r2SCAN run on BiSb3Te6 in C2/c finished: DOS near E_F (about ±0.4 eV) = 0.561 states/eV per atom
SCAN+rVV10 run on SnPt2S3Se3 in P3m1 finished: calculated energy band gap = 0.77 eV
PBEsol run on Ga4Al3Sb4As3 in Imm2 finished: m_e* = 0.05 m_0
HSE06 run on WRu2Pt in Amm2, -2% biaxial strain in the (001) plane finished: DOS near E_F (about ±0.2 eV) = 0.424 states/eV per atom
PBEsol run on Ge2S5 in C2/m finished: calculated lowest direct band-gap energy E_dir = 1.011 eV
MACE-MPA-0 (machine-learned potential) run on Fe3GaIn2 in P4/mmm finished: ΔE_f = 0.18 eV atom⁻¹
r2SCAN run on Sr4MgS5 in I4/mmm finished: elastic stiffness coefficient c13 = 21.96 GPa, elastic stiffness coefficient c33 = 123.0 GPa, elastic stiffness coefficient c44 = 29.11 GPa, Poisson's ratio (Voigt–Reuss–Hill average) = 0.228, polycrystalline longitudinal elastic wave velocity v_l = 5.461 km s⁻¹, v_t (polycrystal) = 3.241 km s⁻¹
SevenNet-l3i5+D3(BJ) (machine-learned potential) run on C26H8Cl2F14N2O4 in P-1 finished: ΔE_f = -0.71 eV atom⁻¹
SCAN run on Bi2Si3S9 in P6_3/m finished: m_e* = 0.82 m_0
HSE06 run on FeMnPtAu5 in Pmm2 finished: ΔE_f = -0.16 eV atom⁻¹
r2SCAN run on FeIn4 in Im-3m finished: ΔE_f = 0.14 eV atom⁻¹
PBEsol run on Zr2SSeTe2 in Pmm2 finished: mean atomic volume = 28.1 A^3/atom
r2SCAN run on IrSbS in P2_1/c finished: ΔE_f = -0.58 eV atom⁻¹
LDA run on CsTcCl6 in R-3m finished: ΔE_f = -1.35 eV atom⁻¹
LDA run on PdAuAg2 in P-3m1 finished: ΔE_f = 0.34 eV atom⁻¹
r²SCAN+D3(BJ) run on Zr2SOH2Br2 in Pm, +2.4% shear strain between [100] and [010] finished: median of the optical transition energies = 6.004 eV, strain energy = 2.201 meV atom⁻¹, shear stress = 1.706 GPa
SevenNet-0 (machine-learned potential) run on Co8Rh3 in C2/m (remark: without LO-TO splitting) finished: highest Γ-point phonon frequency = 259 cm^-1
MACE-MPA-0 (machine-learned potential) run on BiIrF6 in R-3 finished: elastic stiffness coefficient c44 = 27.73 GPa, Poisson's ratio (Voigt–Reuss–Hill average) = 0.219, polycrystalline longitudinal elastic wave velocity v_l = 2.588 km s⁻¹, v_t (polycrystal) = 1.552 km s⁻¹, Debye temperature Θ_D from the average sound velocity = 202.1 K
SevenNet-l3i5 (machine-learned potential) run on Ta5Sb in Cmmm (remark: doubtful: it relaxed to a cell whose proportions differ from the given one's by over 8%) finished: mean atomic volume = 18.7 A^3/atom
r2SCAN run on scandium niobate (ScNbO4) in P-4m2 finished: mean atomic volume = 10.6 A^3/atom
HSE06 run on AgAuSnO2 in C2/c finished: calculated lowest direct band-gap energy E_dir = 1.769 eV
PET-OMat-S (machine-learned potential) run on PtCo2CuAl4 in R-3m finished: mean atomic volume = 12.8 A^3/atom
r²SCAN+rVV10 run on C6H10S2 in P2_1/c (remark: doubtful) finished: m_e* = 0.81 m_0
PBEsol+DMFT run on YRh2GaSn in P4/nmm finished: calculated energy band gap = 0.00 eV